DFT results

HSE06 run on amorphous indium gallium zinc oxide (In:Ga:Zn = 1:3:2 in atomic ratio) with interstitial oxygen, at a site where it rests at charge 0 as a peroxide ion, with O bonded to Ga at 1.88 Å, Zn at 2.05 Å, and O bonded to Zn at 2.13 Å, In at 2.21 Å, Fermi level at the conduction band minimum, against ½O2 (remark: a learned potential made the glass; not checked against measurements, and a related check on crystals missed; one site in one model; includes a lasting rearrangement of the glass) finished: formation energy (charge 0) = 0.86 eV, formation energy (charge -2) = -1.31 eV
HISS run on interstitial Si near the interface of HfO2/SiO2 on Si(001), 2.2 Å into the amorphous SiO2 from interface 2, the first interface of SiO2 with HfO2, bonded to 4 O at charge +2, bonded to 2 O at charge 0, Fermi level at the VBM of Si, against Si (remark: one site in one model; includes a wider rearrangement of the stack; the defect moves or rebonds away from this site; not checked against measurements) finished: formation energy (charge 0) = 2.42 eV
r2SCAN+rVV10//rev-vdW-DF2 run on CCHCHCHCO adsorbate on Rh(100) (remark: the same calculation in rev-vdW-DF2 missed its lab check) finished: formation energy (against CH4(g), H2O(g) and H2(g)) = 5.14 eV
optB88-vdW//rev-vdW-DF2 run on N adatom on Ir(111) at an hfac precoverage of 1.9×10¹⁴ cm⁻², 1.61 nm² cell, hfac: hexafluoroacetylacetonate (remark: the same calculation in rev-vdW-DF2 missed its lab check on clean surfaces) finished: formation energy (against NH3(g) and H2(g)) = 0.60 eV